Calculated properties

crystal & symmetry & method & lowest zone-centre optic mode frequency (negative when imaginary) [cm⁻¹] \\
\hline
CoRhZr$_{4}$ & I422 & PET-OMat-S (machine-learned potential) & 86.90 \\